C$_{11}$H$_{11}$BrO$_2$S in P$\bar{1}$, No. 2
functional: r2SCAN+rVV10
closest C–H contact distance: 1.08 Å
nearest-neighbour C–C distance: 1.31 Å
closest O–S contact distance: 1.45 Å
closest C–Br contact distance: 1.91 Å